{"compound": "HfTiS4", "space_group": "P2/m", "system": "sheet, 3 layers", "method": "HSE06", "calculated band gap [eV]": 1.0}
{"compound": "ordered Zn0.5Cd0.5Te(110) surface", "space_group": "I-42d, no. 122", "system": "4.5 Å film", "method": "PBE0@PBE", "calculated band gap [eV]": 3.6}
{"compound": "Bi2O2Se (bismuth oxyselenide)", "space_group": "I4/mmm, no. 139", "method": "PBE0", "calculated band gap [eV]": 1.7}
{"compound": "CdHg2ZnS2Se2", "space_group": "Pmm2", "method": "TPSS", "calculated band gap [eV]": 0.2}